According to r2SCAN+rVV10, intermetallic Ba2SrPb2Sn4 (C2/m, no. 12) has a rigidity modulus of 21 GPa and an E of 53 GPa.
At the r2SCAN level, BaLa2Mn3N6 (barium lanthanum manganese nitride) (C2, no. 5) shows a rigidity modulus of 54 GPa and an E of 141 GPa.
At the r2SCAN+rVV10 level, Cs2TlGaO4 (cesium thallium gallium oxide) (I-4, no. 82) shows a rigidity modulus of 20 GPa and an E of 54 GPa.
At the r2SCAN level, LiVSiO4 (Cmcm) shows a rigidity modulus of 83 GPa and an E of 211 GPa.
According to r2SCAN+U+rVV10, Al2 Cl8 Mo1 O4 W1 (C2/m, no. 12) has a rigidity modulus of 32 GPa and an E of 78 GPa.
At the r2SCAN level, pyrochlore La2Mo2O7 shows a rigidity modulus of 79 GPa and an E of 208 GPa.
At the r2SCAN+rVV10 level, Pb6Se5 (C2/m) shows a rigidity modulus of 17 GPa and an E of 46 GPa.
According to r2SCAN, MgSc2S4 (C2/m) has a rigidity modulus of 31 GPa and an E of 82 GPa.
According to r2SCAN, MnSi2 (manganese disilicide) (Fddd, no. 70) has a rigidity modulus of 123 GPa and an E of 298 GPa.
According to r2SCAN, Ca4 O14 Ru3 Sb1 (R-3m, no. 166) has a rigidity modulus of 97 GPa and an E of 243 GPa.
At the r2SCAN level, B1 Ni6 Si1 (Pmc21, no. 26) shows a rigidity modulus of 67 GPa and an E of 183 GPa.
At the r2SCAN level, HfMnB4 (hafnium manganese boride) (P6/mmm, no. 191) shows a rigidity modulus of 204 GPa and an E of 471 GPa.
At the r2SCAN+U level, Al1 Fe1 Ga1 In2 N1 O6 (P63mc, no. 186) shows a rigidity modulus of 80 GPa and an E of 211 GPa.
According to r2SCAN, BaCrS2 (barium chromium sulfide) (P4/nmm, no. 129) has a rigidity modulus of 27 GPa and an E of 69 GPa.
At the r2SCAN+rVV10 level, CuMg2AlTe4 (copper magnesium aluminum telluride) (I-42m, no. 121) shows a rigidity modulus of 18 GPa and an E of 47 GPa.
According to r2SCAN, Zr16N15 (zirconium nitride) (Im-3m, no. 229) has a rigidity modulus of 145 GPa and an E of 365 GPa.